DFT results

According to DSH, Lu3 S8 Y1 [P1] has a calculated bandgap of 3.25 eV.

At the vdW-DF2 level, Cu1 In3 Pd4 [P4/mmm] shows a mean atomic volume of 19.0 A^3/atom.

According to PET-MAD-S 1.6 (machine-learned potential), Ag2 As2 Ba1 Ca1 [P-3m1] has a second-order elastic constant C<sub>44</sub> of 28.28 GPa, a Poisson's ratio from the Hill-averaged bulk and shear moduli of 0.261, a longitudinal sound velocity v<sub>l</sub> (polycrystalline) of 3.963 km s⁻¹, a transverse acoustic velocity v<sub>T</sub> in polycrystalline form of 2.255 km s⁻¹ and an elastic-constant Debye temperature T<sub>D</sub> of 255.6 K.

According to PBEsol, Mg1 S2 Zn1 [P3m1] (at a pressure of 4 GPa) has a softest optical mode frequency at q = 0 (negative if unstable) of 63.88 1/cm, a Tr(κ<sub>L</sub>)/3 at room temperature of 13.57 W/mK, a κ<sub>lat</sub> ⊥ c at room temperature of 14.82 W/mK, a κ<sub>ph</sub> ∥ c at room temperature of 11.09 W/mK and an average κ<sub>L</sub> at room temperature (isotopically pure) of 14.20 W/mK.

At the sX-LDA level, Al1 Ir1 Os1 Zr1 [F-43m] (lattice fixed to that of TiOsIrAl) shows a calculated bandgap of 0.42 eV.

According to HSE06, K2Li2HfSe4 [C2/m] has a softest optical mode frequency at q = 0 (negative if unstable) of 62.13 1/cm.

At the r²SCAN+rVV10 level, B1 Se1 [R-3m] (ε<sub>biax</sub> = -2% in the (0001) plane) shows a strain energy E<sub>s</sub> of 12.40 meV/atom and an average in-plane normal stress (+ tensile, − compressive) of -6.295 GPa.

According to LDA, Ta2SiC [P63/mmc] (on the lattice of Ta2GaC) has a DOS near E<sub>F</sub> (about ±0.2 eV) of 0.475 states/eV per atom.